Computed values

r2SCAN gives ScMnRhPt (space group F-43m) an unscreened free-carrier plasma energy ħω_p of 4.34 eV, an energy of the lowest-lying plasmon of 11.95 eV, a localized surface plasmon resonance quality factor −ε1/ε2 at 633 nm of 0.36, an αs (opaque sample) of 41 %, a light transmittance τv of a 10 nm layer of 36 % and a mean imaginary part of the interband dielectric function from 800 to 2500 nm of 41.
r2SCAN predicts that Zr6CBi (space group R-3) has a worst-axis resistivity scaling figure of merit ρ0 × λ of 35.9 ×10⁻¹⁶ Ω m².
r2SCAN+U+rVV10 gives K3NaV2Cl9 (space group C2/m) a nearest-neighbour V–Cl distance of 2.36 Å, a nearest-neighbour Na–Cl distance of 2.62 Å and a nearest-neighbour K–Cl distance of 3.47 Å.
r2SCAN+rVV10 gives C7H4N2O2Se (space group P21) an electron occupation of the 2p subshell per carbon atom of 2.7, a barycentre of the filled part of the C 2p band referenced to the valence band edge Ev of -4.60 eV, an electron occupation of the 1s subshell per hydrogen atom of 0.7, a barycentre of the filled part of the H 1s band referenced to the valence band edge Ev of -5.62 eV, an electron occupation of the 2p subshell per oxygen atom of 4.3 and a barycentre of the filled part of the O 2p band referenced to the valence band edge Ev of -3.97 eV.
r2SCAN predicts that GaPO2S2 (space group C2) has an energy above the convex hull of 77 meV atom⁻¹, a cohesive energy Ec of 4.32 eV/atom and a theoretical density of 2.88 g/cm3.
r2SCAN predicts that Zr4Al3 (space group P6/mmm) has a worst-axis resistivity scaling figure of merit ρ0 × λ of 21.9 ×10⁻¹⁶ Ω m².
r2SCAN gives YbPtAl (space group Pnma) a wavelength of the reflectance dip of 520 nm and a dip reflectivity R_dip of 48 %.
r2SCAN predicts that Ta2Cr4Ge3C3 (space group C2/c) has a magnitude of ms(Cr) with SOC of 1.69 μB.
r2SCAN gives UGa2 (space group P6/mmm) an average U Bader charge of 1.37 e and an average Ga Bader charge of -0.69 e.
r2SCAN predicts that Ca3Ni4Zn4 (space group I-43m) has an unscreened free-carrier plasma energy ħω_p of 3.41 eV, an energy of the lowest-lying plasmon of 12.13 eV, a localized surface plasmon resonance quality factor −ε1/ε2 at 633 nm of 0.61, an αs (opaque sample) of 36 %, a light transmittance τv of a 10 nm layer of 36 % and a mean imaginary part of the interband dielectric function from 800 to 2500 nm of 41.
r2SCAN predicts that La2NiRh2 (space group Immm) has a compression modulus of 100 GPa.
r2SCAN predicts that In2SiF6 (space group P-3m1) has a theoretical density of 4.43 g/cm3.
r2SCAN gives La8Ir3PdAu4 (space group R-3m) an unscreened free-carrier plasma energy ħω_p of 3.44 eV, a smallest eigenvalue of the unscreened plasma frequency tensor of 3.25 eV, an energy of the lowest-lying plasmon of 11.17 eV, a localized surface plasmon resonance quality factor −ε1/ε2 at 633 nm of 0.91, an αs (opaque sample) of 43 % and a light transmittance τv of a 10 nm layer of 44 %.
r2SCAN gives Rh2SnSb (space group Pmn21) a Fermi-level density of states of 0.17 per eV per atom.
r2SCAN predicts that Sc5P4Se (space group I4/m) has an unscreened free-carrier plasma energy ħω_p of 3.66 eV, a smallest eigenvalue of the unscreened plasma frequency tensor of 3.60 eV, an energy of the lowest-lying plasmon of 0.95 eV, a transparency window width above the plasmon energy of 0.00 eV, an αs (opaque sample) of 61 % and a light transmittance τv of a 10 nm layer of 36 %.
r2SCAN predicts that Hf2NbAl (space group P4/mmm) has an average volume per atom of 19 Å³/atom.